Simulation summary

According to GGA-PBEsol, MgCd2Hg2Te5 in I-4m2 (+2% uniaxial strain along [001]) has a volume of 34.5 Å³/atom.